Computed values

monoclinic TiSnPtS6 (space group Cm), isolated sheet, 2 layers | HSE06 (remark: doubtful) | mean electron mass 0.64 m_e
Mg2InAsN4 (space group Pmn21) | PBEsol | mean electron mass 0.19 m_e
monoclinic Mg12S10TeSe (space group C2) | HLE17 | mean electron mass 0.32 m_e
orthorhombic InCrS3 (space group Cmc21) | HSE12s | mean electron mass 0.99 m_e
orthorhombic NaCN4H3O (space group Pmma), isolated sheet, 1 layer | r2SCAN | mean electron mass 1.11 m_e
rhombohedral magnesium hafnate (space group R-3) | r2SCAN | mean electron mass 2.13 m_e
monoclinic In2SSe2 (space group C2/m), isolated sheet, 1 layer | r2SCAN+rVV10 | mean electron mass 0.47 m_e
Ba2SiTeS3 (space group Cc) | r2SCAN | mean electron mass 1.00 m_e
In2PSb (space group I-42d) | mBJ | mean electron mass 0.06 m_e
orthorhombic ordered CdSe0.125Te0.875 (space group Pmm2) | LDA | mean electron mass 0.04 m_e
tetragonal MgZn2SSe2 (space group I-4m2) | r2SCAN | mean electron mass 0.18 m_e
Ag2Al2SO3 (space group C2) | r2SCAN | mean electron mass 0.30 m_e
tetragonal K2LiScCl6 (space group I4/m) | MS0 (remark: doubtful) | mean electron mass 3.57 m_e
cubic Li3BiO4 (space group I-43m) | HSE06 | mean electron mass 0.52 m_e
YHBrI (space group P-3m1), sheet, 1 layer | MS0 | mean electron mass 2.56 m_e
rhombohedral ordered Mg0.4Zn0.6Se0.8Te0.2 (space group R3m) | r2SCAN+SOC | mean electron mass 0.15 m_e
RbHgBiBr6 (space group P312) | mBEEF | mean electron mass 0.94 m_e
monoclinic ordered Zn0.5Hg0.5Se (space group Cm) | HSE06 | mean electron mass 0.07 m_e
monoclinic MgV2Cl6 (space group C2/m), isolated sheet, 2 layers | r2SCAN+D3(BJ) (remark: not the ground state; doubtful) | mean electron mass 1.66 m_e
Ca3V2O8 (space group R-3m) | HLE17 | mean electron mass 3.02 m_e
hexagonal ordered GaTe0.5S0.5 (space group P63mc), isolated sheet, 1 layer | rVV10 | mean electron mass 0.19 m_e
triclinic PdPtSe2O6 (space group P-1) | mBJ | mean electron mass 1.93 m_e
monoclinic LaInZnTe3 (space group P21/m) | PBEsol | mean electron mass 0.21 m_e
tetragonal ordered In0.2Al0.8Sb (space group I-4m2) | r2SCAN | mean electron mass 0.28 m_e